Simulation summary

## H at an O vacancy near the interface of HfO2/SiO2 on Si(001) (structural model 2), 2.6 Å into amorphous SiO2 from interface 1, the upper Si(001) face against SiO2
HISS results
remark: one site in one model; shallow levels aren't counted
stable charge with the Fermi level at the VBM of Si: 1 e
stable charge with the Fermi level at the CBM of Si: -1 e

## missing Si atom close to the SiO2/Si(111) heterointerface, 0.7 Å inside Si, measured from interface 2, 1 O + 3 Si bonded
hybrid DFT (HSE06) results
remark: one site in one model; shallow levels aren't counted
stable charge with the Fermi level at the VBM of Si: 0.00 e
stable charge with the Fermi level at the CBM of Si: -1 e

## missing Si atom close to the HfO2/Si(001) heterointerface, 3.0 Å into the Si from interface 2, the lower (001) face of Si against HfO2, at a site bonded to 4 Si
hybrid DFT (HSE06) results
remark: one site in one model; shallow levels aren't counted; a nearby site is lower; a lower state of another sort isn't counted; a broken-symmetry spin state
stable charge with the Fermi level at the VBM of Si: 1 e
stable charge with the Fermi level at the CBM of Si: -1 e

## near-interface O vacancy with incorporated H in the Si4O5N2/Si(001) stack, a-Si4O5N2 side of interface 1, d = 1.5 Å
HISS results
remark: one site in one model; shallow levels aren't counted; the passivant doesn't stay bonded at the defect
stable charge with the Fermi level at the VBM of Si: 1 e
stable charge with the Fermi level at the CBM of Si: -1 e